[r²SCAN] orthorhombic Sc6RuIr5 in Cmmm: plasma energy ħω_p = 4.71 eV, r.m.s. Fermi speed = 8.20 ×10⁵ m/s, ρλ = 19.0 ×10⁻¹⁶ Ω m², lowest Drude plasma frequency = 4.67 eV, max. plasma freq. = 4.75 eV, product of resistivity and electron mean free path along the most favourable axis = 18.4 ×10⁻¹⁶ Ω m²
[r2SCAN+rVV10] NaTl2In3Cl6 in C2/m: electron effective mass = 0.46 m_e
[r²SCAN] rhombohedral Ba6Rh2PtAu in R3: formation energy per atom = -0.42 eV/atom
[r2SCAN+rVV10] orthorhombic HgCdPBr in Pmma: electric field gradient V_zz at Cd = -19.1 ×10²¹ V/m², asymmetry parameter of the electric field gradient at Cd = 0.61, electric field gradient V_zz at P = -2.20 ×10²¹ V/m², asymmetry parameter of the electric field gradient at P = 0.84
[HSE06] tetragonal La5BiAs4 in I4/mmm: computed energy gap = 0.00 eV
[HSE06] tetragonal potassium tetrachlorochromate(II) in I4/mmm: computed energy gap = 0.63 eV
[r²SCAN] orthorhombic La5Pd2Au2 in Cmce: electric field gradient V_zz at Pd = 6.57 ×10²¹ V/m², asymmetry parameter of the electric field gradient at Pd = 0.40, size of the Pd NMR quadrupolar coupling C_Q = 105 MHz, position of the highest-frequency peak in the palladium NQR spectrum = 30.5 MHz
[r²SCAN] GdTaO4 in P2/c: mean Bader atomic volume of gadolinium = 13.8 Å3, mean Bader atomic volume of tantalum = 9.5 Å3, mean Bader atomic volume of oxygen = 13.1 Å3